{"compound": "polar orthorhombic (Pca21) HfO2 with Ti on 12.5% of the cation sites", "system": "Hf28Ti4O64 SQS (one configuration), (001) film, in-plane strain 0% biaxial, single domain, long axis labelled 1, polarization axis labelled 3 with its sense taken from the fluorite parent", "method": "GGA-PBEsol", "remark": "not checked against measurements", "stiffness tensor element c44 [GPa]": 85, "stiffness tensor element c55 [GPa]": 79, "stiffness tensor element c66 [GPa]": 125}
{"compound": "Si–N bond-breaking reaction between H2PO4⁻ and a cluster mimicking silicon nitride (Si(NH2)3-NH2) under aqueous conditions", "system": "3 additional explicit waters, etchant concentration 1 mol/L, associative mechanism, alternative to the lowest-energy path located", "method": "ωB97M-V/C-PCM//B3LYP-D4", "remark": "this method missed its lab check; ωB97M-V's Si-N barriers are far below those from measured etch rates", "Δ‡G at 25 °C (greatest increase from the reactants or any preceding local minimum) [kJ mol⁻¹]": 47.0}
{"compound": "Si(111), with one H on each top Si atom", "system": "band of the symmetric C-H stretch of CH3 bonded to Si (3 modes per cell) at the reacting site after the step Si-H* + SiMe3(NMe2) → Si-SiMe3* + HNMe2, 1.2 nm² cell", "method": "rev-vdW-DF2", "remark": "the product may have lower forms", "intensity-weighted band center in the harmonic approximation [1/cm]": 2926}
{"compound": "ZnS", "space_group": "F-43m", "system": "slip by 1/6[11-2] on (111), in the glide set, under 2% tensile biaxial strain in the plane", "method": "HSE06 on r2SCAN geometries", "remark": "not checked against measurements", "unstable stacking energy, atoms relaxed only perpendicular to the fault plane [mJ/m²]": 688, "generalized stacking fault energy (GSFE) at the end of the slip path, relaxed only normal to the fault plane [mJ/m²]": 6.6}
{"compound": "bare monoclinic HfO2(-111)", "system": "C atom (bonded to 3 H and N, and to Hf of the surface) of intact adsorbed HfCp(NMe2)3, coverage 0.76 per nm²", "method": "r2SCAN on r2SCAN+rVV10 geometries", "Bader charge on C in the ground state [e]": 0.29, "net Bader charge of the core-ionized carbon atom, core-hole charge included [e]": -0.79, "Bader electrons gained by the adsorbate upon core-hole creation (overestimates the charge transfer)": 0.17}
{"compound": "amorphous SiO2 with 1.4 free OH per nm²", "system": "one impact of a neutral 15 eV Ar atom, incident along the normal, aimed at a point 0.1 Å from the highest Si atom, on a line that passes 1.28 Å from O at the top and 1.96 Å from H 0.1 Å above the top, slab at 0 K, depths below the host's highest atom, negative above it", "method": "r2SCAN molecular dynamics", "remark": "one trajectory, not a mean; a learned potential made the glass", "Ek(slab) after 1.3 fs [eV]": 0.00, "Ek(slab) after 8.8 fs [eV]": 0.00, "Ek(slab) after 16.3 fs [eV]": 0.06, "Ek(slab) after 25.3 fs [eV]": 1.57, "Ek(slab) after 35.8 fs [eV]": 5.15, "Ek(slab) after 40.3 fs [eV]": 6.08}
{"compound": "amorphous form of Ga2O3", "system": "O atom (bonded to 3 Ga; 3.14 Å from the defect) at an O vacancy (charge 0; the missing O was bonded to 3 Ga; nearest metals Ga at 1.5 Å, Ga at 1.7 Å, Ga at 2.2 Å, Ga at 3.3 Å and Ga at 3.5 Å)", "method": "LAK on r2SCAN geometries", "remark": "such values missed their lab check; a learned potential made the glass", "¹⁷O QCC (C_Q) [MHz]": 5.71}
{"compound": "gaseous PH2(NEtMe)⁺", "system": "doublet, cation of: (ethylmethylamino)phosphine", "method": "ωB97X-D3(BJ)", "center-to-ligand P-H separation [Å]": 1.410, "R_P–N [Å]": 1.668, "H–P–H angle [degrees]": 104, "angle H-P-N [degrees]": 102}
{"compound": "clean (110) surface of RuAl", "system": "C atom (bonded to H and 2 O, and to Ru of the surface) of intact adsorbed HCOOH, adsorbed at an areal density of 1.00/nm²", "method": "r2SCAN on r2SCAN+rVV10 geometries", "remark": "at best metastable, as a reacted form is lower", "Bader charge on C in the ground state [e]": 0.92, "net Bader charge of the core-ionized carbon atom, core-hole charge included [e]": 0.00, "Bader electrons gained by the adsorbate upon core-hole creation (overestimates the charge transfer)": 0.81}
{"compound": "fcc rhodium", "system": "substitutional Mn dopant (Mn_Rh)", "method": "GGA-PBEsol", "remark": "this method missed its lab check", "Ω_rel [Å3]": -1.4, "biaxial strain coefficient of the formation energy, (111) plane, tensile strain positive [meV/%]": 39, "slope of defect formation energy vs. axial tensile strain, uniaxial stress in the [100] direction [meV/%]": 10}
{"compound": "perovskite BaSnO3", "system": "(001) film at +2% biaxial strain, space group Fmmm, pseudocubic axes a ≤ b, single domain at 0 K and fixed strain", "method": "GGA-PBEsol", "remark": "not checked against measurements; its symmetry isn't settled; the gap is narrow, which makes responses unsure", "average static dielectric constant": 23.5, "out-of-plane static dielectric constant": 19.7, "total (electronic + ionic) dielectric constant along a": 24.7, "static dielectric constant along b": 26.0, "c-axis static dielectric constant": 19.7}
{"compound": "SiCl3N(CH3)2(ads) → SiCl2N(CH3)2(ads) + Cl(ads) on Si-terminated tetragonal MoSi2(112)", "method": "harmonic transition-state theory on RPBE//rev-vdW-DF2", "remark": "the saddle is mainly another motion than the bond's breaking", "log10 of the backward rate constant in site⁻¹ s⁻¹ at 300 °C and unit coverages": -6.9, "log10 of the reaction probability per incident gas molecule at 300 °C": -18.5}
{"compound": "amorphous Al2O3 with 7.2×10¹⁴ OH/cm²", "system": "MoO2Cl2 adsorbed on a full inhibitor layer of bis(dimethylamino)dimethylsilane (bound by SiMe2(NMe2)2 + H* → SiC4H12N* + C2H7N; 1.8 per nm²), less one molecule per cell,, 1.11 nm² supercell", "method": "optB88-vdW//r2SCAN+rVV10", "remark": "not checked against measurements; includes a rearrangement of the surface; one patch of a glass that a learned potential made; the slab has a lower form", "energy of molecular adsorption, with negative values meaning bound [eV]": -1.39}
{"compound": "gas-phase dissociative ionization e⁻ + Hf(EtCp)(NMe2) → Hf(EtCp)⁺ + NMe2 + 2 e⁻", "method": "PBE0-D3(BJ)//ωB97X-D3(BJ)", "remark": "not checked against measurements; a ground state's spin is unsure", "thermochemical onset at 0 K [eV]": 9.52}
{"compound": "bare (111) surface of Cu2O", "system": "ordered monolayer of C6H6O (R-OH → RO* + H*, R = phenyl, H* on a surface anion), packing density 4.84 molecules/nm², 3 per supercell", "method": "rev-vdW-DF2", "remark": "not checked against measurements; a non-stoichiometric surface may be more stable; not every molecule is bonded to the surface; protons moved, so the layer isn't quite the equation's product; includes a rearrangement of the surface", "ΔE_rxn per molecule (vs uncoated surface + gas, negative if favourable) [eV]": -1.20, "monolayer formation energy per unit area from the uncoated surface and the gas (negative if favourable) [eV/nm²]": -5.8}
{"compound": "one Li adatom on free-standing monolayer 1H-MoS2 with one Mo replaced by Nb", "system": "adsorption configuration, supercell of 81 atoms excluding the adatom", "method": "HSE06+rVV10 on r2SCAN+rVV10 geometries", "highest occupied level relative to vacuum on the atom side [eV]": -5.94, "LUMO energy relative to the vacuum level on the atom's side [eV]": -3.79}
{"compound": "reactant complex of the gas-phase reaction Si(CH3)2(N(CH3)2)2 + Si(OH)2(OSiH3)2 → Si(CH3)2(N(CH3)2)(OSi(OH)(OSiH3)2) + HN(CH3)2", "system": "singlet; second reactant: a molecular model of a geminal silanol; surface modeled: silica", "method": "PBE0-D3(BJ)//ωB97X-D3(BJ)", "remark": "not checked against measurements", "H_rel (298 K, separated reactants as zero) [kJ mol⁻¹]": -52.8}
{"compound": "gas-phase reaction MoO2F2 + SiH4 → MoO2HF + SiH3F", "method": "transition-state theory on ωB97M-V//PBE0-D3(BJ)", "remark": "not checked against measurements", "common logarithm of the pseudo-unimolecular rate constant in s⁻¹ at 200 °C with the co-reactant at 100 Pa": -4.7, "common logarithm of the pseudo-unimolecular rate constant in s⁻¹ at 300 °C with the co-reactant at 100 Pa": -3.4, "common logarithm of the pseudo-unimolecular rate constant in s⁻¹ at 400 °C with the co-reactant at 100 Pa": -2.5}
{"compound": "gaseous SiH3Et", "system": "name: ethylsilane", "method": "PBE0-D3(BJ)//ωB97X-D3(BJ)", "remark": "not checked against measurements", "vertical ionization potential [eV]": 10.65, "adiabatic ionization energy [eV]": 9.60}
{"compound": "amorphous AlF3", "system": "reaction Al* + 3 F* + HI(g) → Al vacancy + AlF2I(g) + HF(g) at a top Al atom (originally bonded to 5 F), 1.39 nm² cell", "method": "rev-vdW-DF2//r2SCAN+rVV10", "remark": "r2SCAN+rVV10 missed its lab check on which materials etch; one site of one small amorphous model", "ΔE_overall per atom removed [eV]": 4.03}
{"compound": "bare Ru(0001)", "system": "C atom (in C8H10O2Ru; bonded to 3 H and C; one of 2 alike) of the adsorbed product of the step Ru(dmbd)(CO)3 → Ru(dmbd)(CO)2* + CO* (dmbd = 2,3-dimethylbutadiene), coverage 0.99 per nm²", "method": "r2SCAN ΔSCF on r2SCAN+rVV10 geometries", "remark": "its lab check passed, but had no case like this; the product may have lower forms; a charge-transfer final state, so the main line may lie higher", "EB(C 1s) (EF = 0, calibrated to one experimental line) [eV]": 284.53}
{"compound": "the reactant complex of the gas-phase abstraction Ru(PhEt)(chd) + CH3 → Ru(cyclo[C(CH2CH2)CHCHCHCHCH])(chd) + CH4", "system": "doublet; PhEt: ethylbenzene, chd: 1,3-cyclohexadiene", "method": "ωB97M-V//ωB97X-D3(BJ)", "remark": "not checked against measurements", "H_rel (298 K, separated reactants as zero) [kJ mol⁻¹]": -3.5}
{"compound": "polar orthorhombic (Pca21) HfO2 with Ti on 25% of the cation sites", "system": "unstressed, one Hf24Ti8O64 SQS, uniform polarization inversion, polar → tetragonal → reversed polar", "method": "HSE06 on r2SCAN+rVV10 geometries", "remark": "the tetragonal structure is no minimum here, so the path may pass by others", "calculated E_gap (at the transition state) [eV]": 4.52}
{"compound": "SiC", "space_group": "P63mc", "system": "Si on C's site at the single Shockley stacking fault (3,1) on (0001), 4H polytype, Zhdanov numbers counted towards the Si face, charge 0", "method": "HSE06 on r2SCAN geometries (VASP)", "remark": "not checked against measurements", "segregation energy at the site closest to the fault plane (relative to the bulk cubic site, negative if bound) [eV]": 0.007}